{"formula": "beta-Si3N4", "case": "Al-on-Si substitution, μ_tot(q = 0) = 1 μB, μ_tot(q = -1) = 0 μB", "xc": "DD-r²SCAN", "transition level above valence band (0/-1) [eV]": 1.15, "transition level below conduction band (0/-1) [eV]": 5.80}
{"formula": "gaseous TaCl5", "xc": "PBE0-D3(BJ)", "shortest Ta-Cl distance (centre to ligand) [Å]": 2.265, "longest Ta-Cl distance (centre to ligand) [Å]": 2.313, "intrinsic atomic orbital charge on the central Ta [e]": 1.30, "Bader charge on the central Ta [e]": 2.60}
{"formula": "Hf0.25Zr0.75O2 + 3.12 at.% Ce (cation basis), orthorhombic Pbca, antipolar", "case": "no applied stress, one SQS realization with cell contents Zr24Hf7CeO64", "xc": "r²SCAN+rVV10", "shortest edge of the pseudocubic cell [Å]": 5.038, "middle edge of the pseudocubic cell [Å]": 5.088, "longest edge of the pseudocubic cell [Å]": 5.260}
{"formula": "Si", "case": "Ta interstitial defect, μ_tot(q = +2) = 3 μB, μ_tot(q = +1) = 2 μB", "xc": "DFT-HSE06", "remark": "the spin is unsure; such barriers missed their lab check, and real ones can be far lower", "Marcus capture barrier (electron capture at charge +2) [eV]": 1.92, "classical capture barrier from the configuration-coordinate curves (hole capture at charge +1) [eV]": 0.11, "Marcus capture barrier (hole capture at charge +1) [eV]": 0.11}
{"formula": "gas-phase dissociative ionization e⁻ + GaH2(OMe) → GaH(OMe)⁺ + H + 2 e⁻", "xc": "B2GP-PLYP-D3(BJ)//ωB97X-D3(BJ)", "remark": "not checked against measurements", "thermochemical threshold energy at 0 K [eV]": 10.31}
{"formula": "the gas-phase dissociation TiF4(SMe2)⁺ (in loosely held pieces) → TiF4⁺ + Me2S", "xc": "ωB97M-V//ωB97X-D3(BJ)", "remark": "not checked against measurements", "dissociation energy at 0 K [eV]": 6.04}
{"formula": "formation of W(O)2(OH)(NH2) and W(O)2(OH)2 from NH3 and W(O)2(OH)(OW(O)2(OH)) in an aqueous medium", "case": "un-ionized molecules at 1 M in pure water, without explicit solvation", "xc": "LC-ωPBE-D3(BJ)/SMD//B3LYP-D4", "remark": "checked against only a few measurements", "Gibbs energy of reaction at 25 °C [kJ/mol]": 19.2}
{"formula": "clean Cu(111) surface", "case": "reaction Ru(dmbd)(CO)3 → Ru(CO)3* + dmbd* (Ru(dmbd)(CO)3 = tricarbonyl(2,3-dimethylbutadiene)ruthenium) at a full inhibitor layer of pyridine (bound by pyridine → C5H4N* + ½ H2; 4.7 per nm²), at a gas pressure of 10 Pa, in a 1.48 nm² simulation cell", "xc": "transition-state theory on optB88-vdW//r²SCAN+rVV10", "remark": "not checked against measurements; a surface atom is drawn up, over an unknown barrier; from a constrained structure, not a true saddle; the final products' energy is unknown; with estimated vibrations", "log10 of the net rate per site in s⁻¹, ignoring competing reactions (150 °C)": -37.0, "log10 of the net rate per site in s⁻¹, ignoring competing reactions (250 °C)": -30.6, "log10 of the net rate per site in s⁻¹, ignoring competing reactions (350 °C)": -26.2}
{"formula": "the gas-phase ion-pair formation e⁻ + Sn(vinyl)2 → Sn(vinyl)⁺ + C2H3⁻ + e⁻", "xc": "CCSD(T)//ωB97X-D3(BJ)", "remark": "not checked against measurements", "thermochemical threshold energy at 0 K [eV]": 8.89}
{"formula": "pre-reaction complex of the gas-phase silylation AlH(CH3)2 + Si2Cl6 → AlH(SiCl3)(CH3) + SiCl3CH3", "case": "S = 0", "xc": "PW6B95-D3(BJ)//ωB97X-D3(BJ)", "remark": "not checked against measurements", "enthalpy at 298 K relative to the separated reactants [kJ/mol]": -35.5}
{"formula": "amorphous InGaZnO_x (In/Ga/Zn molar ratio 3/1/2)", "case": "Zn atom (bonded to 4 O at 1.86 to 2.19 Å), pristine, quenched model 7", "xc": "DFT-r2SCAN", "remark": "such values missed their lab check; a learned potential made the glass", "quadrupole coupling C_Q of ⁶⁷Zn [MHz]": -32.6, "field-gradient asymmetry η": 0.79}
{"formula": "gas-phase reaction GeH3(NEt2) → GeH4 + EtN=CHMe", "xc": "ωB97M-V//PBE0-D3(BJ)", "remark": "not checked against measurements", "activation enthalpy at 298 K (one step) [kJ/mol]": 310.4, "Gibbs energy of activation at 298 K and 1 bar (one step) [kJ/mol]": 309, "Gibbs energy of activation at 500 K and 1 bar (one step) [kJ/mol]": 308, "Gibbs energy of activation at 700 K and 1 bar (one step) [kJ/mol]": 307}
{"formula": "gas-phase reaction SiMe3(NHSiMe3) → SiMe3 + NHSiMe3", "xc": "ωB97M(2)//PBE0-D3(BJ)", "remark": "not checked against measurements", "bond dissociation enthalpy at 298 K [kJ/mol]": 488.7}
{"formula": "AlMe3 adsorbed on hydroxylated α-Al2O3(0001), with 15.3 bridging OH per nm²", "case": "molecular adsorption, coverage 0.73 nm⁻²", "xc": "RPBE-D3//r²SCAN+rVV10", "remark": "not checked against measurements", "adsorption energy (against half a free Al2Me6 molecule) [eV]": -1.08}
{"formula": "α-quartz SiO2", "sg": "P3221", "case": "Hf on Si's site next to interstitial H, charge 0, spin 1/2, about C1 symmetry, nucleus: Hf with 4 O at 1.91 to 1.93 Å and 1 H at 2.34 Å, part of the defect, 2.34 Å from the atom with the most spin", "xc": "DD-PBE0 on HSE06 geometries", "remark": "this charge is never the stable one", "net spin on the atom (in its Voronoi cell) [electrons]": 0.008}
{"formula": "4H-SiC", "sg": "P63mc", "case": "C self-interstitial adjacent to an Al-on-Si substitution, 4H polytype, charge 0, spin 1/2, on the quasi-cubic site of Si, about Cs symmetry, nucleus: Si with 5 C at 1.84 to 1.98 Å, 1.98 Å from the atom with the most spin", "xc": "PBEsol on HSE06 geometries", "net spin on the atom (in its Voronoi cell) [electrons]": 0.051}
{"formula": "O vacancy with 2 La in place of 2 Hf beside it near the interface of monoclinic HfO2(001) on amorphous SiO2", "case": "at a depth of 0.7 Å in monoclinic HfO2 from interface 1", "xc": "HISS", "remark": "one site in one model; the same calculation in HSE06 missed its lab check", "transition level above valence band of monoclinic HfO2 (+2/0) [eV]": 1.00, "transition level above valence band of monoclinic HfO2 (0/-1) [eV]": 5.96, "transition level above valence band of monoclinic HfO2 (-1/-2) [eV]": 6.49}
{"formula": "a-InGaZnO4 (low density, 4.75 g/cc)", "case": "O atom (bonded to 2 In and 2 Zn at 2.01 to 2.18 Å), pristine, quenched model 8", "xc": "DFT-r2SCAN", "remark": "such values missed their lab check; a learned potential made the glass", "quadrupole coupling C_Q of ¹⁷O [MHz]": 2.40, "field-gradient asymmetry η": 0.65}
{"formula": "the gas-phase ligand exchange TiI4 + Zn(C2H5)2 → Ti(C2H5)I3 + Zn(C2H5)I", "xc": "CCSD(T)//ωB97X-D3(BJ)", "remark": "not checked against measurements", "reaction enthalpy at 298 K [kJ/mol]": -25.9}
{"formula": "aqueous [Cd(C3H4N2)(H2O)5]²⁺", "case": "octahedral, singlet, ligand bound by 1 ring N, protonated at ring N; ligand, in any protonation state: pyrazole", "xc": "ωB97M-V/SMD//B3LYP-D4 with no outer waters", "Wiberg bond order from Cd to the ligand's ring N": 0.18, "lowest Wiberg bond order from Cd to water": 0.08, "highest Wiberg bond order from Cd to water": 0.11}
{"formula": "the transition state of the gas-phase reaction Ru(chd)(CO)2 + Si(OH)2(OSiH3)2 → RuH(OSi(OH)(OSiH3)2)(chd)(CO)2", "case": "singlet path; second reactant: a molecular model of a geminal silanol; surface modeled: silica; chd: 1,3-cyclohexadiene", "xc": "ωB97X-D3(BJ)", "H-O distance (breaking bond) [Å]": 1.46, "H-O Mayer bond order (breaking bond)": 0.22, "Ru-H distance (forming bond) [Å]": 1.61, "Ru-H Mayer bond order (forming bond)": 0.59, "Ru-O distance (forming bond) [Å]": 2.18, "Ru-O Mayer bond order (forming bond)": 0.37}
{"formula": "CH3CH(CH3)CH3 on Al/Ni-terminated NiAl(110)", "xc": "optB88-vdW//rev-vdW-DF2", "remark": "the same calculation in rev-vdW-DF2 missed its lab check on binding energies", "harmonic free energy of adsorption at 10 Pa (200 °C) [eV]": 0.64, "harmonic free energy of adsorption at 10 Pa (300 °C) [eV]": 0.86, "harmonic free energy of adsorption at 10 Pa (400 °C) [eV]": 1.07}
{"formula": "intermediate in the aqueous cleavage of the Si-C bond of Si(OH)3-CH2SiH3 (a cluster model of SiC or SiCO) by HF2⁻", "case": "no further explicit waters, etchant at 1 mol/L, associative path; at this point: adduct", "xc": "B3LYP-D4/C-PCM", "Si-C distance (bond to the leaving group) [Å]": 1.879, "Si-F distance (new bond) [Å]": 1.767, "angle between the new bond and the bond to the leaving group [degrees]": 92}
{"formula": "clean Co(0001) surface", "case": "reaction Hf(NO3)4 → HfN4O12* (with its ring open), surface cell area 0.84 nm²", "xc": "r²SCAN+rVV10", "remark": "this method missed its lab check on barriers; a lower path may exist; a lower, reacted state exists", "activation barrier (from the adsorbed state) [eV]": 0.03}
{"formula": "gaseous Al(nBu)Cl2", "case": "name: butyldichloroaluminium", "xc": "r²SCAN-D4//ωB97X-D3(BJ)", "adiabatic ionization energy [eV]": 8.85}
{"formula": "bilayer of MoSSe (S-Mo-Se from the bottom) on MoSe2 sliding from AbA BcB to AbA CaC stacking", "case": "sites labeled bottom to top, uppercase for anions and lowercase for cations, strained to the same lattice parameter", "xc": "DFT (LDA)", "remark": "not checked against measurements", "peak interlayer shear stress (out of AbA BcB stacking) [MPa]": 778}
{"formula": "an O vacancy near the interface of amorphous HfO2 on amorphous InGaZn4O7", "case": "1.8 Å into the amorphous HfO2 from interface 1, total charge +2, reaction: H in the O vacancy + H on a nearby anion → the vacancy + H2", "xc": "r²SCAN + transition-state theory with a kT/h prefactor", "remark": "one path at one site in one model; may include a change elsewhere in the stack; not checked against measurements", "log10 of the zero-point-corrected reverse rate per second (at 125 °C)": 2.3, "log10 of the zero-point-corrected reverse rate per second (at 400 °C)": 6.9}
{"formula": "GaP", "case": "P vacancy, charge -2, spin 1/2, about C2 symmetry, nucleus: Ga with 4 P at 2.37 to 2.39 Å, 4.26 Å from the atom with the most spin, mean of 2 alike", "xc": "r²SCAN on HSE06 geometries", "remark": "this charge is never the stable one; the isotropic part lacks core polarization; in a test radical the isotropic part was over 25% off the all-electron value", "isotropic ⁶⁹Ga hyperfine coupling a [MHz]": 175, "axial ⁶⁹Ga hyperfine coupling b (A∥ = a + 2b) [MHz]": 5.86}
{"formula": "vacancy-compensated Gd-doped Pca2₁ Hf0.5Zr0.5O2, Gd on 6.25% of cation sites and vacancies on 1.56% of O sites", "case": "epitaxially strained to the (001) plane of the polar phase at +1% biaxial strain, in its own lowest-energy orientation, single Hf15Zr15Gd2O63 SQS", "xc": "DFT-r2SCAN", "remark": "not checked against measurements", "shortest edge of the pseudocubic cell [Å]": 5.049, "middle edge of the pseudocubic cell [Å]": 5.121, "longest edge of the pseudocubic cell [Å]": 5.337}
{"formula": "gas-phase reaction TiCp2HMe → TiCp2 + CH4", "xc": "transition-state theory on r²SCAN-D4//PBE0-D3(BJ)", "remark": "not checked against measurements; the products need a change of spin", "log10 of the high-pressure rate constant in s⁻¹ (200 °C)": 5.2, "log10 of the high-pressure rate constant in s⁻¹ (300 °C)": 6.5, "log10 of the high-pressure rate constant in s⁻¹ (400 °C)": 7.5}
{"formula": "monoclinic (P21/c) HfO2 with Gd on 6.25% of the cation sites, Si on 3.12% of the cation sites and compensating vacancies on 1.56% of the O sites", "case": "stress-free, one quasi-random Hf29Gd2SiO63 cell", "xc": "DFT-PBEsol", "remark": "not checked against measurements", "energy relative to the polar Pca21 phase [meV per formula unit]": -45.6}
{"formula": "interstitial O atom in the vicinity of the a-Al2O3/a-InGaZnO4 interface", "case": "5.0 Å into the amorphous Al2O3 from interface 2, bonded to 2 Al + 1 O at charge 0, bonded to 3 Al at charge -2, Fermi level at the VBM of amorphous InGaZnO4, against O2 molecules", "xc": "DFT-HSE06", "remark": "one site in one model; not converged with the cell's size; not checked against measurements", "formation energy (charge -1) [eV]": 3.18}